Simulation summary

## NbTiC₂ [R3̄m]
anisotropic Eliashberg theory in PBEsol results
superconducting critical temperature Tc (anisotropic Migdal–Eliashberg): 3.3 K

## In₂AcLa₅ [I4/mmm]
anisotropic Eliashberg theory in PBEsol results
superconducting critical temperature Tc (anisotropic Migdal–Eliashberg): 9.6 K